DFT results

Formula; Symmetry; Functional; Result; measured
Cu₂MgP₂S₆; R3; r2SCAN; "density 3.02 g/cm³; energy above competing phases 3 meV/atom; cohesive energy 3.68 eV/atom"; -
Zr₇Mo(P₂O₇)₈; P-1; PBE0; "density 2.95 g/cm³; energy above competing phases 8 meV/atom"; -
Fe₃Co₇; P4/mmm; r2SCAN; "density 8.58 g/cm³; energy above competing phases 10 meV/atom; cohesive energy 4.83 eV/atom; states at Fermi level 0.78 per eV per atom"; -
ScHf₂Sn; Cmcm; r2SCAN; "density 9.91 g/cm³; energy above competing phases 135 meV/atom; cohesive energy 5.31 eV/atom; states at Fermi level 0.66 per eV per atom"; -
Bi2WO6; Aea2; r2SCAN; "density 9.23 g/cm³; energy above competing phases -44 meV/atom; cohesive energy 5.13 eV/atom"; Bi2WO6 (Pca21): density = 9.5 g/cm³
Bi₄Sb₂S₉; C2/c; r²SCAN+rVV10; "density 5.45 g/cm³; energy above competing phases 75 meV/atom; cohesive energy 3.21 eV/atom"; -
Sc₄CuS₂; P6₃/mmc; r2SCAN; "density 3.76 g/cm³; energy above competing phases 127 meV/atom; cohesive energy 4.88 eV/atom; states at Fermi level 0.51 per eV per atom"; -
BaSnGe3O9; P-6c2; r2SCAN; "density 4.79 g/cm³; energy above competing phases 7 meV/atom; cohesive energy 5.13 eV/atom"; -
silver thiophosphate; Pmn2₁; r2SCAN; "density 4.67 g/cm³; energy above competing phases -21 meV/atom; cohesive energy 3.23 eV/atom"; -
Ti₂VMo₂; I4/mmm; r2SCAN; "density 7.21 g/cm³; energy above competing phases 75 meV/atom; cohesive energy 5.09 eV/atom; states at Fermi level 1.18 per eV per atom"; -
CaNd₅Mg₃; P6₃/mcm; r2SCAN; "density 4.77 g/cm³; energy above competing phases 71 meV/atom; states at Fermi level 1.18 per eV per atom"; -
Ti₃Re₂Sn; P4/mmm; r2SCAN; "density 10.86 g/cm³; energy above competing phases 1 meV/atom; cohesive energy 5.77 eV/atom; states at Fermi level 0.23 per eV per atom"; -
Ca₂Ni₃; Cmce; r2SCAN; "density 4.80 g/cm³; energy above competing phases 9 meV/atom; cohesive energy 3.73 eV/atom; states at Fermi level 0.49 per eV per atom"; -
Ta₅Mo₂; I4/mmm; r2SCAN; "density 15.08 g/cm³; energy above competing phases 15 meV/atom; cohesive energy 7.42 eV/atom; states at Fermi level 1.05 per eV per atom"; -
NiAuIn2; Fm-3m; r²SCAN+rVV10; "density 11.66 g/cm³; energy above competing phases 210 meV/atom; cohesive energy 3.54 eV/atom; states at Fermi level 0.28 per eV per atom"; -
Sb₃O₂F₅; P2/c; r²SCAN+rVV10; "density 5.01 g/cm³; energy above competing phases -8 meV/atom; cohesive energy 4.03 eV/atom"; -
ScPt₅Ge; P4/mmm; r2SCAN; "density 16.09 g/cm³; energy above competing phases -36 meV/atom; cohesive energy 6.06 eV/atom; states at Fermi level 0.30 per eV per atom"; -
CuRh₂Te₄; Fd-3m; r2SCAN; "density 7.73 g/cm³; energy above competing phases 1 meV/atom; cohesive energy 3.81 eV/atom; states at Fermi level 0.46 per eV per atom"; -
Y₃InN₂; P6₃/mmc; LDA; "density 6.30 g/cm³; energy above competing phases 29 meV/atom; states at Fermi level 0.35 per eV per atom"; -
Sc₅Ni₄Ge₆; Immm; r²SCAN+rVV10; "density 6.20 g/cm³; energy above competing phases 9 meV/atom; cohesive energy 5.15 eV/atom; states at Fermi level 0.29 per eV per atom"; -
Be2TeSe; I-42d; r2SCAN; "density 4.71 g/cm³; energy above competing phases 28 meV/atom; cohesive energy 3.77 eV/atom"; -
PbPr2I2; R-3m; r²SCAN+rVV10; "density 6.36 g/cm³; energy above competing phases -42 meV/atom"; -
La2Mg3Sn4; Cmce; r2SCAN; "density 5.72 g/cm³; energy above competing phases 33 meV/atom; cohesive energy 3.46 eV/atom; states at Fermi level 0.41 per eV per atom"; -
Ba5P2O2; Ima2; r2SCAN; "density 4.62 g/cm³; energy above competing phases 10 meV/atom; cohesive energy 4.43 eV/atom"; -